{"formula": "host O atom near the interface of a-Al₂O₃ on a-InGa₃Zn₂O₈", "case": "1.9 Å into the amorphous Al2O3 from interface 1, total charge +1, reaction: O-H → H on another O, sought towards the channel's middle", "xc": "r²SCAN + harmonic transition-state theory", "remark": "one path at one site in one model; may include a change elsewhere in the stack; only H's modes are counted; no tunnelling; not checked against measurements", "H/D KIE for the forward step at 125 °C": 3.0, "H/D KIE for the forward step at 400 °C": 2.0, "reverse H/D kinetic isotope effect at 125 °C": 2.7, "reverse H/D kinetic isotope effect at 400 °C": 2.0}